DFT-r2SCAN predicts that Ti6Co2N [P21/c] has a quadrupole coupling size (N) of 0.261 MHz and a highest NQR line (N) of 0.226 MHz.